DFT results

CdHg3SeTe3 (Pmm2) / MACE-MPA-0 (machine-learned potential) / incompressibility 36 GPa
bct elemental tin (I4/mmm) / PBE+D3(BJ) / incompressibility 53 GPa [observed: bulk modulus = 56.65 GPa (body-centered tetragonal, high-pressure phase, extrapolated to zero pressure, diamond anvil XRD)]
rock-salt HfN (Fm-3m) / DFT-PBE / incompressibility 270 GPa [observed: bulk modulus = 306 GPa (rock salt, from single-crystal elastic constants)]
antifluorite Mg2Ge (Fm-3m) / DFT-r2SCAN / incompressibility 57 GPa [observed: bulk modulus = 54.6 GPa (Voigt average from measured stiffnesses)]